First-principles data

Within PBE, HfGe2SiO8 (Cmmm) is found to have a direction-averaged hole mass mh (harmonic mean) of 1.727 m0.